| Crystal | Symmetry | System | Method | Remark | Activation energy for vacancy-mediated diffusion at equilibrium, referenced to the most stable site [eV] |
|---|---|---|---|---|---|
| W | Pm$\bar{3}$n | Ga solute | RPBE on r2SCAN geometries | the same calculation in r2SCAN missed its lab check on differences between solutes | 5.99 |
| Re | P6$_{3}$/mmc | Bi solute | r2SCAN | this method missed its lab check on differences between solutes | 4.48 |
| Os | P63/mmc | dissolved Ca | RPBE on r2SCAN geometries | the same calculation in r2SCAN missed its lab check on differences between solutes | 5.08 |
| Ir | Fm$\bar{3}$m | Sb solute | PBEsol on r2SCAN geometries | the same calculation in r2SCAN missed its lab check on differences between solutes | 4.06 |
| Nb | Im-3m | dissolved Ca | optB86b-vdW on r2SCAN geometries | the same calculation in r2SCAN missed its lab check on differences between solutes | 2.76 |
| Al | Fm$\bar{3}$m | Ca solute | RPBE on r2SCAN geometries | the same calculation in r2SCAN missed its lab check on differences between solutes | 0.88 |
| Zr | P63/mmc | dissolved Ge | r2SCAN | this method missed its lab check on differences between solutes | 3.17 |